Calculated properties

Calculations on Sc4GaAsSe2 (space group P2/m) with r²SCAN yield an abs. cross section per particle volume (small sphere in water, 400–700 nm) of 18 μm²/μm³ and an abs. cross section per particle volume (small sphere in water, 700–1350 nm) of 8.1 μm²/μm³.
With r²SCAN, we obtain for tetragonal PdCu<sub>3</sub>Al<sub>4</sub> (space group P4/mmm) an abs. cross section per particle volume (small sphere in water, 400–700 nm) of 11 μm²/μm³ and an abs. cross section per particle volume (small sphere in water, 700–1350 nm) of 3.5 μm²/μm³.
With r²SCAN+rVV10, we obtain for ZrInBi (space group I4/mmm) an abs. cross section per particle volume (small sphere in water, 400–700 nm) of 12 μm²/μm³ and an abs. cross section per particle volume (small sphere in water, 700–1350 nm) of 4.9 μm²/μm³.
Calculations on monoclinic Y<sub>6</sub>SiTe<sub>5</sub> (space group C2/m) with r²SCAN+rVV10 yield an abs. cross section per particle volume (small sphere in water, 400–700 nm) of 13 μm²/μm³ and an abs. cross section per particle volume (small sphere in water, 700–1350 nm) of 17 μm²/μm³.
With r²SCAN, we obtain for rhombohedral YPdPtZn (space group R3m) an abs. cross section per particle volume (small sphere in water, 400–700 nm) of 21 μm²/μm³ and an abs. cross section per particle volume (small sphere in water, 700–1350 nm) of 5.3 μm²/μm³.
Calculations on orthorhombic TaNbRhPt (space group Pmmm) with r²SCAN yield an abs. cross section per particle volume (small sphere in water, 400–700 nm) of 11 μm²/μm³ and an abs. cross section per particle volume (small sphere in water, 700–1350 nm) of 5.2 μm²/μm³.
Calculations on Sc3Ni7Ga2 (space group R-3m) with r²SCAN yield an abs. cross section per particle volume (small sphere in water, 400–700 nm) of 18 μm²/μm³ and an abs. cross section per particle volume (small sphere in water, 700–1350 nm) of 3.8 μm²/μm³.
Calculations on tetragonal La<sub>4</sub>Co<sub>2</sub>Rh (space group I-42d) with r²SCAN yield an abs. cross section per particle volume (small sphere in water, 400–700 nm) of 13 μm²/μm³ and an abs. cross section per particle volume (small sphere in water, 700–1350 nm) of 3.4 μm²/μm³.